Crystal; Space group; Theory; Result
H4Si3O4; P21; r2SCAN+D4; volume 12 Å³ per atom
DyGaO3; Ia-3; r2SCAN, with faces that a learned potential relaxed and DFT didn't; formation energy of a 5 nm particle, from slabs that a learned potential relaxed and DFT didn't -2.882 eV per atom
Ag2NaTe2; P-3m1; r2SCAN meta-GGA; net moment 0.0 μB per atom
CrTaO4; I41md; r2SCAN+rVV10; "density 7.62 g/cm³; energy above competing phases -18 meV/atom; cohesive energy 6.80 eV/atom"